Calculated properties

## Sr3HfO5 [P4/mmm]
r2SCAN meta-GGA results
E_form: -3.28 eV atom⁻¹

## LaFe5P3 [Cmcm]
GGA-PBEsol results
average volume per atom: 13.1 Å^3/atom

## ScGaN2 [Pna21], spin polarisation off
r2SCAN meta-GGA results
E_form: -1.23 eV atom⁻¹

## Ba2SnTcO6 [P4/mmm]
r²SCANh results
total magnetic moment per atom: 0.00 μ_B/atom

## Ti7Si3 [Cmme]
r2SCAN meta-GGA results
E_form: -0.61 eV atom⁻¹

## CoFeF6 [P6/m]
r²SCAN+U results
remark: the magnetic order is undecided
total magnetic moment per atom: 0.04 μ_B/atom

## Fe4GeSi4 [P4mm]
r2SCAN meta-GGA results
modulus of elasticity in shear: 132 GPa
Young modulus: 330 GPa

## Ti4AlC3 [P63/mmc]
PBEsol+DMFT at 600 K with a fixed double counting, paramagnetic results
DMFT bandgap Eg in the PM phase: 0.0 eV
DMFT mass enhancement 1/Z: 1.10
DMFT-calculated electronic heat capacity coefficient per f.u.: 4.7 mJ/(mol K²)
largest single-axis instantaneous local moment from dynamical mean-field theory: 1.53 Bohr magnetons
largest PM-state long-lived site magnetic moment along one axis calculated with DMFT: 0.06 Bohr magnetons

## K4FeTe3 [P213]
r2SCAN meta-GGA results
largest local moment: 3.30 Bohr magnetons
saturation magnetization: 0.00 T
min(E_non-FM) − EFM: -1 meV per magnetic atom

## BPTeSe3 [P1]
r²SCAN+rVV10 results
E_form: -0.08 eV atom⁻¹

## Co7Ge [Cmce]
r2SCAN meta-GGA results
largest local moment: 1.89 Bohr magnetons
saturation magnetization: 1.60 T
absolute value of the spin polarization at EF: 64 %
min(E_non-FM) − EFM: 141.5 meV per magnetic atom

## Cs10MoAs14O3SI2 [P1], (001) surface plane
r²SCAN+rVV10 results
surface energy: 0.15 J/m2

## Na2HgSn [Cmcm]
HSE06 with spin-orbit coupling results
HSE06+SOC band gap: 0.00 eV
E_inv (HSE06, negative for inverted bands): -0.45 eV

## MgRu5 [Pm]
r2SCAN meta-GGA results
crystallographic density Dx: 9.89 g/cc
energy relative to competing phases: 67 meV atom⁻¹
atomization energy per atom: 5.50 eV atom⁻¹
DOS at the Fermi level: 0.76 per eV per atom

## antiperovskite Ba3SnO [Pm-3m]
r²SCAN+rVV10 results
E_form: -1.67 eV atom⁻¹

## Mn4GeSi3 [R3]
r2SCAN meta-GGA results
compression modulus: 169 GPa